r2SCAN predicts that Co₇Al₃ (31-2) [C2/m] has a surface energy of 2.24 J/m2. PBEsol gives Zn₃Re₄Si₅O₆N₁₀ (10-14) [R3m] (remark: may be polar) a surface energy of 2.09 J/m2.